DFT results

At the HSE06+D3(BJ) level, In₂GaSe₂S [P3m1] (sheared by +2.4% between the [11̄00] and [0001] axes) shows a theoretical lowest direct band-gap energy E_dir of 1.366 eV.